We ran r²SCAN on an O atom (bonded to 2 In and 2 Zn; to 1 In and 2 Zn without the defect; 3.63 Å from the defect) at an O vacancy (charge 0; the missing O was bonded to 3 In; nearest metals In at 1.9 Å, In at 2.1 Å, In at 2.4 Å, Ga at 3.3 Å and Ga at 3.6 Å) in InGaZnO₄ in a low-density amorphous state at 4.75 g/cm³ (remark: not checked against measurements; a learned potential made the glass; with the core hole its sign may differ) and found that its initial-state O 1s binding-energy shift (relative to its element's mean in the defect-free film) is 0.07 eV and its initial-state O 1s binding-energy shift (relative to the same atom without the defect) is 0.40 eV.